Simulation summary

[HSE06 on r2SCAN+rVV10 geometries] Zr-substituted perovskite SrTiO3 (2 Zr on Ti sites per 8 formula units), disorder modeled by one quasirandom supercell at zero stress (remark: not checked against measurements): energy relative to 0.75 perovskite SrTiO3 + 0.25 perovskite SrZrO3 = 65.0 meV per formula unit